Computed values

Within r²SCAN, a (1 0 1)-oriented SrCu4Sn2 surface (No. 140) (thickness t = 14.0 Å) is found to have a mean distance to the nearest neighbour of 2.611 Å, a distance between the film's outermost nuclei of 12.96 Å and a shortest distance between two atoms of 2.396 Å. Within GGA-PBEsol, a (10-10)-oriented Hf2Fe3Sn surface (No. 194) (thickness t = 4.4 Å) is found to have a mean distance to the nearest neighbour of 2.409 Å, a distance between the film's outermost nuclei of 3.248 Å and a shortest distance between two atoms of 2.145 Å. Within GGA-PBEsol, a (11-20) film of Cs2KI3 (roughly 10 Å in thickness, a {110} face of the cubic parent, outermost cesium substituted with rubidium) is found to have a mean distance to the nearest neighbour of 3.520 Å, a height between the outermost atoms of 8.014 Å and a distance from a replaced site to the nearest atom of the rest of the film of 3.554 Å. The (100) surface of PdNiAu6 (I4/mmm) (10.1 Å film) was studied in GGA-PBEsol, where its mean distance to the nearest neighbour equals 2.723 Å, its distance between the film's outermost nuclei equals 8.093 Å and its shortest distance between two atoms equals 2.585 Å. Within HSE, a (0001)-oriented lanthanum yttrium oxide surface (No. 148) (thickness t = 10.2 Å) is found to have a mean distance to the nearest neighbour of 2.241 Å, a distance between the film's outermost nuclei of 9.108 Å and a shortest distance between two atoms of 2.171 Å. a (10-10)-oriented NiCu2Zn3 surface (No. 164) (thickness t = 10.6 Å) was studied in r²SCAN, where its mean distance to the nearest neighbour equals 2.435 Å, its distance between the film's outermost nuclei equals 9.216 Å and its shortest distance between two atoms equals 2.350 Å. Within r²SCAN, the (001) surface of SrIrIn2Ga2 (Pmma) (14.5 Å film) is found to have a mean distance to the nearest neighbour of 2.721 Å, a distance between the film's outermost nuclei of 12.80 Å and a shortest distance between two atoms of 2.380 Å. a (11-20)-oriented RuNi2Cu surface (No. 187) (thickness t = 5.1 Å) was studied in GGA-PBEsol, where its mean distance to the nearest neighbour equals 2.425 Å, its distance between the film's outermost nuclei equals 3.679 Å and its shortest distance between two atoms equals 2.414 Å. Within r²SCAN, a (0 0 1)-oriented Pt2Ag3 surface (No. 84) (thickness t = 8.0 Å) is found to have a mean distance to the nearest neighbour of 2.769 Å, a distance between the film's outermost nuclei of 6.168 Å and a shortest distance between two atoms of 2.704 Å. Within GGA-PBEsol, a (110) film of ScAuAg (~7 Å thick, outermost Ag replaced by Pd) is found to have a mean distance to the nearest neighbour of 2.739 Å, a height between the outermost atoms of 4.935 Å and a distance from a replaced site to the nearest atom of the rest of the film of 2.613 Å. a (1 1 0)-oriented Cd3HgSe4 surface (No. 26) (thickness t = 11.3 Å) was studied in HSE, where its mean distance to the nearest neighbour equals 2.603 Å, its distance between the film's outermost nuclei equals 10.79 Å and its shortest distance between two atoms equals 2.541 Å. The (11-20) surface of Ag2Cu4Al (R3m) (6.8 Å film) was studied in r²SCAN, where its mean distance to the nearest neighbour equals 2.495 Å, its distance between the film's outermost nuclei equals 5.837 Å and its shortest distance between two atoms equals 2.371 Å.